First-principles data

GGA-PBEsol gives VAg2 (space group No. 63) (remark: not the ground state) a density of 9.386 g/cm³, a mean distance to the nearest neighbour of 2.729 Å, a lattice constant a of 8.405 Å, a lattice constant b of 4.909 Å, a lattice constant c of 4.574 Å and a mean distance from the Ag site to its 12 nearest neighbours of 2.818 Å.

r2SCAN meta-GGA gives WPd6Zn (space group P4/mmm) a density of 12.55 g/cm³, a mean distance to the nearest neighbour of 2.723 Å, a lattice constant a of 3.887 Å, a lattice constant c of 7.778 Å and a mean distance from the W site to its 12 nearest neighbours of 2.726 Å.